Relaxed structures from a DFT study of O on As's site at the As core of the perfect 60° dislocation in GaAs (F-43m)

They can include metastable forms and reference structures, such as a clean host or a free molecule. Learned potentials proposed many of the starting structures, and made any amorphous part.

The defect in the dipole's cell (As287Ga288O, net moment 1 μB), relaxed in r2SCAN:
576
Lattice="18.9511 -19.7375 -0.8986 22.6495 19.7375 0.508 0 0 16.0337" pbc="T T T"
As 24.821 -0.429 -0.23
As 16.034 -3.752 0.036
As 23.013 -3.709 0.004
Ga 18.29 -2.883 -0.031
Ga 25.321 -2.868 0.008
Ga 23.184 -6.173 0.136
As 20.641 -16.857 0.212
Ga 23.017 -16.021 0.216
As 23.188 -13.558 0.238
As 25.61 -10.28 0.23
Ga 20.93 -9.452 0.217
As 20.875 -6.992 0.154
As 27.961 -6.923 0.204
Ga 16.265 -6.189 0.202
As 30.343 -3.436 0.183
Ga 16.121 -16.036 0.265
As 16.277 -13.582 0.319
Ga 25.554 -12.771 0.256
Ga 18.58 -12.741 0.262
As 18.626 -10.285 0.258
Ga 27.956 -9.442 0.273
Ga 30.304 -5.99 0.277
Ga 14.068 -9.491 0.369
As 14.019 -7.072 0.377
Ga 11.651 -3.024 0.388
As 11.164 -0.652 0.436
As 11.761 -10.232 0.457
Ga 32.883 -2.737 0.496
Ga 9.456 -6.378 0.588
As 7.154 -7.049 0.73
As 40.429 -0.433 0.665
As 33.513 -0.314 0.727
Ga 35.918 0.447 0.684
As 9.496 -3.996 0.838
As 36.461 2.874 0.831
Ga 5.144 -2.832 0.921
Ga 34.429 7.084 0.933
Ga 32.134 3.977 1.005
As 5.708 -0.421 1.089
Ga 1.192 0.447 1.057
Ga 8.127 0.375 1.114
As 32.127 6.37 1.055
As 8.821 2.769 1.159
As 29.897 3.123 1.153
Ga 27.56 7.08 1.246
Ga 29.811 10.278 1.164
Ga 11.369 3.462 1.292
As 11.319 6.006 1.262
Ga 13.657 6.927 1.338
As 13.662 9.446 1.281
As 27.52 9.502 1.259
Ga 25.341 13.592 1.341
Ga 25.447 3.743 1.412
As 18.41 6.154 1.413
As 25.313 6.19 1.354
Ga 20.716 6.985 1.407
As 20.676 9.447 1.378
Ga 16.007 10.274 1.353
Ga 22.98 10.284 1.351
As 23.037 12.742 1.379
As 16.069 12.761 1.357
Ga 18.429 13.56 1.399
As 25.494 16.047 1.43
As 16.257 2.838 1.476
As 23.211 2.861 1.507
Ga 18.561 3.689 1.499
As 18.63 16.025 1.459
Ga 21.002 16.868 1.47
As 14.449 -0.535 1.568
As 21.359 -0.44 1.749
Ga 16.682 0.394 1.677
Ga 23.617 0.42 1.732
As 28.274 -0.354 1.772
As 19.493 -3.716 1.997
Ga 21.778 -2.883 1.97
Ga 30.274 0.901 2.04
Ga 19.697 -6.169 2.146
As 26.604 -3.657 2.056
Ga 14.934 -2.927 2.059
Ga 28.953 -2.766 2.118
Ga 19.533 -16.023 2.225
Ga 22.039 -12.735 2.243
As 22.095 -10.27 2.225
Ga 24.427 -9.459 2.226
As 17.418 -7.01 2.207
As 24.392 -6.982 2.157
Ga 26.719 -6.137 2.184
As 17.199 -16.883 2.257
As 19.71 -13.565 2.26
Ga 15.179 -12.734 2.335
As 29.123 -10.318 2.298
Ga 17.481 -9.457 2.261
As 31.482 -6.886 2.312
As 15.199 -10.301 2.357
Ga 12.876 -6.272 2.39
As 12.754 -3.859 2.371
Ga 10.638 -9.517 2.516
Ga 33.86 -6.119 2.457
As 34.027 -3.635 2.507
As 10.614 -7.117 2.562
Ga 36.463 -2.859 2.574
As 36.977 -0.426 2.679
Ga 39.354 0.421 2.679
Ga 6.067 -6.204 2.763
Ga 32.57 0.729 2.77
Ga 35.453 3.804 2.847
As 6.155 -3.772 2.878
Ga 8.447 -3.069 2.876
As 35.528 6.234 2.915
As 33.167 3.089 2.976
As 9.05 -0.711 3.122
As 2.272 -0.408 3.054
Ga 4.644 0.448 3.098
As 5.201 2.87 3.117
Ga 30.992 7.117 3.086
As 30.966 9.52 3.141
Ga 7.646 3.631 3.163
Ga 28.76 3.908 3.175
As 7.761 6.116 3.172
As 28.713 6.317 3.233
Ga 10.142 6.893 3.246
As 12.675 2.709 3.331
Ga 12.493 10.322 3.265
Ga 26.393 10.307 3.282
As 26.424 12.745 3.332
As 26.596 2.914 3.422
Ga 14.996 3.641 3.44
As 14.883 6.124 3.365
As 21.884 6.16 3.416
Ga 17.211 6.968 3.405
Ga 24.162 7.007 3.363
As 17.185 9.445 3.366
As 24.114 9.458 3.35
Ga 19.514 10.266 3.383
As 19.579 12.732 3.4
Ga 21.908 13.566 3.397
Ga 13.155 0.245 3.456
As 19.768 2.858 3.528
Ga 22.042 3.703 3.497
As 22.103 16.025 3.466
Ga 24.43 16.899 3.459
As 17.898 -0.444 3.725
Ga 20.16 0.412 3.716
Ga 27.043 0.495 3.725
As 24.818 -0.432 3.778
As 23.004 -3.71 4.007
Ga 18.338 -2.879 3.994
Ga 25.314 -2.871 4.013
Ga 23.182 -6.173 4.142
As 16.102 -3.754 4.077
As 20.642 -16.86 4.222
Ga 23.02 -16.026 4.227
As 23.189 -13.562 4.249
As 25.61 -10.283 4.243
Ga 20.927 -9.451 4.223
As 20.874 -6.991 4.158
As 27.96 -6.924 4.214
Ga 16.272 -6.194 4.213
As 30.342 -3.437 4.191
Ga 16.118 -16.036 4.271
As 16.274 -13.584 4.324
Ga 25.555 -12.775 4.276
Ga 18.576 -12.739 4.267
As 18.622 -10.283 4.261
Ga 27.956 -9.443 4.285
Ga 30.303 -5.99 4.286
Ga 14.072 -9.488 4.376
As 14.018 -7.066 4.372
Ga 11.655 -3.022 4.4
As 11.147 -0.65 4.411
As 11.786 -10.291 4.494
Ga 32.88 -2.735 4.504
Ga 9.473 -6.375 4.599
As 7.163 -7.051 4.731
As 40.433 -0.433 4.675
As 33.509 -0.31 4.735
Ga 35.913 0.456 4.69
As 9.491 -3.996 4.79
As 36.454 2.884 4.834
Ga 5.163 -2.848 4.912
Ga 32.133 3.968 5.014
Ga 34.442 7.041 4.954
As 5.71 -0.437 5.098
Ga 8.129 0.344 5.104
Ga 1.198 0.443 5.067
As 32.129 6.358 5.065
As 8.822 2.746 5.166
As 29.897 3.113 5.162
Ga 29.813 10.277 5.168
Ga 11.363 3.453 5.298
As 11.318 6.001 5.271
Ga 13.655 6.925 5.347
Ga 27.559 7.077 5.255
As 13.662 9.445 5.29
As 27.521 9.498 5.269
Ga 25.446 3.74 5.422
As 18.407 6.152 5.423
As 25.312 6.187 5.364
Ga 20.713 6.982 5.417
As 20.672 9.444 5.389
Ga 16.008 10.273 5.363
Ga 22.975 10.281 5.363
As 23.031 12.739 5.393
As 16.071 12.761 5.365
Ga 18.431 13.561 5.409
Ga 25.331 13.592 5.355
As 25.506 16.043 5.444
As 16.255 2.835 5.485
As 23.21 2.86 5.517
Ga 18.558 3.687 5.509
As 18.638 16.025 5.473
Ga 21.015 16.866 5.491
As 14.448 -0.542 5.572
Ga 16.678 0.389 5.685
Ga 23.617 0.419 5.742
As 21.359 -0.441 5.761
As 28.271 -0.358 5.781
As 19.515 -3.716 6.024
Ga 21.793 -2.882 5.988
As 26.6 -3.658 6.062
Ga 14.946 -2.929 6.069
Ga 28.95 -2.769 6.125
Ga 30.273 0.893 6.052
Ga 19.529 -16.019 6.23
Ga 22.035 -12.732 6.249
As 22.091 -10.267 6.232
Ga 24.424 -9.455 6.233
As 17.427 -7.015 6.216
As 24.389 -6.979 6.165
Ga 19.704 -6.17 6.155
Ga 26.717 -6.137 6.192
As 17.196 -16.881 6.264
As 19.705 -13.561 6.266
Ga 15.18 -12.737 6.342
As 29.121 -10.327 6.308
Ga 17.485 -9.461 6.272
As 31.48 -6.89 6.321
As 15.204 -10.305 6.362
Ga 12.882 -6.278 6.391
As 12.769 -3.867 6.37
Ga 10.643 -9.536 6.525
Ga 33.858 -6.12 6.465
As 34.023 -3.636 6.513
As 10.626 -7.141 6.56
Ga 36.457 -2.857 6.579
As 36.974 -0.423 6.684
Ga 39.351 0.423 6.685
Ga 6.078 -6.211 6.763
Ga 8.459 -3.088 6.819
Ga 32.569 0.727 6.783
As 6.167 -3.781 6.879
Ga 35.455 3.793 6.866
As 35.534 6.218 6.943
As 33.165 3.087 6.988
As 9.059 -0.734 7.118
As 2.276 -0.412 7.066
Ga 4.648 0.433 7.101
As 5.2 2.856 7.128
Ga 30.993 7.112 7.094
As 30.967 9.514 7.146
Ga 7.651 3.592 7.177
Ga 28.761 3.904 7.183
As 7.763 6.089 7.187
As 28.714 6.313 7.24
As 12.668 2.698 7.339
Ga 10.141 6.879 7.258
Ga 12.491 10.317 7.275
Ga 26.393 10.306 7.289
As 26.43 12.743 7.338
As 26.597 2.912 7.431
Ga 14.988 3.633 7.447
As 14.88 6.118 7.374
As 21.882 6.158 7.426
Ga 17.208 6.965 7.414
Ga 24.161 7.005 7.373
As 17.184 9.442 7.376
As 24.114 9.456 7.359
Ga 19.513 10.265 7.394
As 19.579 12.731 7.411
Ga 21.907 13.567 7.409
Ga 13.145 0.232 7.456
As 19.764 2.856 7.537
Ga 22.039 3.701 7.507
As 22.127 16.024 7.486
Ga 24.47 16.89 7.484
As 17.891 -0.448 7.737
Ga 20.154 0.409 7.727
Ga 27.043 0.494 7.734
As 24.819 -0.433 7.788
As 23.011 -3.709 8.023
Ga 18.333 -2.881 8.01
Ga 25.319 -2.871 8.025
As 16.096 -3.758 8.096
As 20.638 -16.856 8.227
Ga 23.014 -16.022 8.227
As 25.608 -10.281 8.248
Ga 20.927 -9.451 8.233
As 20.874 -6.991 8.171
As 27.959 -6.924 8.221
Ga 16.283 -6.196 8.22
Ga 23.182 -6.172 8.153
As 30.34 -3.437 8.199
Ga 16.118 -16.034 8.282
As 16.274 -13.581 8.336
As 23.186 -13.558 8.253
Ga 25.553 -12.772 8.275
Ga 18.576 -12.739 8.278
As 18.623 -10.284 8.274
Ga 27.955 -9.443 8.29
Ga 30.302 -5.991 8.293
Ga 14.078 -9.499 8.381
As 14.038 -7.082 8.363
Ga 11.668 -3.043 8.39
As 11.148 -0.671 8.42
As 11.785 -10.279 8.517
Ga 32.879 -2.737 8.512
Ga 9.494 -6.394 8.585
As 7.174 -7.054 8.735
As 9.501 -4.019 8.742
As 40.428 -0.433 8.681
As 33.51 -0.314 8.745
Ga 35.915 0.449 8.701
As 36.458 2.875 8.85
Ga 5.258 -2.869 8.951
Ga 32.133 3.973 9.026
Ga 34.44 7.05 8.973
As 5.712 -0.447 9.111
Ga 8.137 0.259 9.125
Ga 1.191 0.448 9.069
As 32.128 6.365 9.077
As 8.819 2.684 9.19
As 29.896 3.12 9.175
Ga 29.815 10.278 9.171
Ga 11.35 3.418 9.313
As 11.314 5.978 9.281
Ga 27.561 7.077 9.261
As 13.659 9.435 9.299
As 27.524 9.497 9.274
Ga 25.447 3.741 9.43
As 18.405 6.147 9.432
As 25.314 6.187 9.372
Ga 13.649 6.911 9.356
Ga 20.712 6.981 9.426
As 20.674 9.443 9.398
Ga 16.003 10.268 9.371
Ga 22.98 10.282 9.372
As 23.037 12.741 9.401
As 16.067 12.757 9.374
Ga 18.426 13.559 9.416
Ga 25.341 13.594 9.359
As 16.248 2.826 9.493
As 23.211 2.859 9.525
Ga 18.553 3.681 9.518
As 18.629 16.024 9.476
As 25.569 16.042 9.473
Ga 21.002 16.866 9.488
As 14.428 -0.552 9.587
Ga 16.663 0.379 9.696
Ga 23.618 0.419 9.75
As 21.36 -0.442 9.769
As 28.274 -0.355 9.79
As 19.511 -3.717 10.039
Ga 21.79 -2.883 10
As 26.604 -3.657 10.073
Ga 14.928 -2.932 10.087
Ga 28.952 -2.767 10.135
Ga 30.274 0.899 10.061
Ga 19.529 -16.019 10.239
As 22.093 -10.268 10.241
Ga 24.425 -9.455 10.24
As 17.423 -7.014 10.232
As 24.39 -6.979 10.173
Ga 19.701 -6.171 10.168
Ga 26.718 -6.137 10.2
As 17.197 -16.881 10.273
As 19.707 -13.562 10.275
Ga 22.036 -12.733 10.257
As 29.12 -10.327 10.314
Ga 17.485 -9.46 10.283
As 31.479 -6.891 10.328
Ga 15.18 -12.733 10.355
As 15.203 -10.3 10.378
Ga 12.904 -6.298 10.371
As 12.751 -3.898 10.372
Ga 10.639 -9.512 10.549
Ga 33.857 -6.121 10.473
As 34.022 -3.638 10.522
As 10.637 -7.107 10.569
Ga 36.456 -2.86 10.587
As 36.975 -0.427 10.695
Ga 39.351 0.423 10.693
Ga 6.064 -6.236 10.764
Ga 32.569 0.727 10.79
As 6.272 -3.823 10.94
Ga 8.632 -3.282 10.907
Ga 35.457 3.794 10.876
As 33.168 3.087 10.997
As 35.535 6.22 10.956
As 2.264 -0.409 11.067
Ga 4.631 0.449 11.093
As 5.193 2.867 11.129
Ga 30.994 7.124 11.107
As 9.029 -0.866 11.169
Ga 7.643 3.607 11.164
Ga 28.762 3.914 11.195
As 7.76 6.098 11.184
As 30.971 9.53 11.156
As 28.717 6.325 11.251
Ga 10.139 6.881 11.258
Ga 12.49 10.316 11.281
Ga 26.399 10.301 11.297
As 26.423 12.734 11.345
As 12.645 2.639 11.356
As 26.599 2.919 11.44
As 14.869 6.093 11.382
As 21.885 6.159 11.434
Ga 17.199 6.951 11.422
Ga 24.164 7.006 11.381
As 17.178 9.432 11.383
As 24.118 9.455 11.368
Ga 19.508 10.259 11.401
As 19.575 12.727 11.417
Ga 21.904 13.565 11.413
Ga 13.105 0.156 11.49
As 19.766 2.855 11.545
Ga 14.971 3.599 11.458
Ga 22.041 3.702 11.514
As 22.109 16.024 11.48
Ga 24.442 16.893 11.461
As 17.893 -0.448 11.741
Ga 20.156 0.409 11.733
Ga 27.046 0.499 11.743
As 24.821 -0.43 11.796
As 23.013 -3.708 12.033
Ga 18.324 -2.88 12.022
Ga 25.321 -2.869 12.034
As 16.083 -3.758 12.105
As 20.638 -16.856 12.236
Ga 23.014 -16.021 12.236
Ga 20.929 -9.452 12.243
As 20.876 -6.992 12.18
As 27.96 -6.924 12.229
Ga 16.268 -6.198 12.234
Ga 23.184 -6.172 12.162
O 9.714 -4.158 12.239
As 30.342 -3.437 12.208
Ga 16.12 -16.035 12.291
As 16.277 -13.582 12.345
As 23.187 -13.558 12.261
Ga 25.553 -12.771 12.28
Ga 18.579 -12.739 12.287
As 18.625 -10.284 12.283
As 25.608 -10.281 12.254
Ga 27.955 -9.443 12.297
Ga 30.303 -5.99 12.301
Ga 11.443 -3.233 12.34
Ga 14.076 -9.485 12.396
As 14.014 -7.067 12.39
As 11.101 -0.822 12.437
As 11.784 -10.271 12.526
Ga 9.555 -6.066 12.506
Ga 32.879 -2.737 12.52
As 7.264 -6.929 12.731
As 40.429 -0.433 12.689
Ga 35.916 0.449 12.709
As 33.51 -0.314 12.753
Ga 5.178 -2.834 12.884
As 36.46 2.875 12.859
Ga 32.134 3.971 13.033
Ga 34.439 7.054 12.983
As 5.681 -0.426 13.111
Ga 8.087 0.314 13.07
Ga 1.191 0.449 13.077
As 32.13 6.364 13.084
As 8.812 2.715 13.17
As 29.898 3.12 13.182
Ga 29.876 10.364 13.182
Ga 11.356 3.438 13.312
As 11.313 5.988 13.285
Ga 27.584 7.12 13.271
As 13.659 9.437 13.305
As 27.571 9.554 13.282
Ga 25.456 3.759 13.438
As 18.405 6.146 13.439
As 25.334 6.213 13.38
Ga 13.651 6.914 13.361
Ga 20.711 6.98 13.432
As 20.672 9.443 13.405
Ga 16.004 10.268 13.378
Ga 22.977 10.282 13.378
As 23.033 12.74 13.408
As 16.068 12.757 13.381
Ga 18.427 13.558 13.424
Ga 25.336 13.591 13.364
As 25.521 16.045 13.447
As 16.25 2.823 13.502
As 23.219 2.871 13.533
Ga 18.554 3.68 13.524
As 18.629 16.023 13.483
Ga 21.001 16.867 13.494
As 14.43 -0.543 13.59
Ga 16.67 0.377 13.699
As 21.364 -0.436 13.776
As 28.274 -0.355 13.798
Ga 23.622 0.427 13.758
As 19.511 -3.716 14.042
Ga 14.827 -2.941 14.043
Ga 21.791 -2.878 14.007
As 26.605 -3.656 14.082
Ga 28.954 -2.767 14.143
Ga 30.274 0.899 14.071
Ga 19.531 -16.02 14.249
As 22.094 -10.269 14.25
Ga 24.426 -9.456 14.248
As 17.422 -7.013 14.239
As 24.392 -6.98 14.182
Ga 19.701 -6.17 14.175
Ga 26.719 -6.136 14.209
As 17.199 -16.882 14.282
As 19.709 -13.563 14.284
Ga 22.038 -12.733 14.266
As 29.121 -10.324 14.321
Ga 17.486 -9.46 14.292
As 31.48 -6.889 14.336
Ga 15.182 -12.732 14.363
As 15.203 -10.298 14.386
Ga 12.884 -6.301 14.428
As 12.626 -3.909 14.352
Ga 10.606 -9.43 14.505
As 10.57 -6.992 14.528
Ga 33.858 -6.121 14.481
As 34.023 -3.638 14.53
Ga 36.457 -2.86 14.595
As 36.977 -0.428 14.702
Ga 39.353 0.422 14.702
Ga 6.101 -6.223 14.769
Ga 32.57 0.728 14.799
As 6.114 -3.781 14.883
Ga 35.457 3.794 14.883
As 33.168 3.088 15.004
As 35.537 6.221 14.961
As 9.096 -0.634 15.137
As 2.264 -0.407 15.078
Ga 4.63 0.45 15.121
As 5.194 2.868 15.139
Ga 30.996 7.129 15.107
Ga 7.643 3.61 15.171
Ga 28.763 3.918 15.199
As 7.76 6.102 15.189
As 30.965 9.538 15.166
Ga 8.236 -2.852 15.284
As 28.718 6.329 15.257
Ga 10.14 6.885 15.267
Ga 12.491 10.318 15.288
Ga 26.405 10.316 15.3
As 26.443 12.755 15.347
As 12.672 2.707 15.358
As 26.6 2.921 15.447
As 14.881 6.12 15.39
As 21.887 6.162 15.44
Ga 17.209 6.966 15.43
Ga 24.166 7.012 15.386
As 17.184 9.443 15.391
As 24.123 9.463 15.372
Ga 19.512 10.265 15.409
As 19.577 12.731 15.425
Ga 21.904 13.567 15.421
Ga 13.159 0.247 15.487
Ga 14.995 3.637 15.464
Ga 22.042 3.705 15.521
As 22.107 16.025 15.487
Ga 24.439 16.898 15.465
As 19.767 2.856 15.552
As 17.891 -0.444 15.748
Ga 20.156 0.409 15.74
Ga 27.046 0.5 15.75
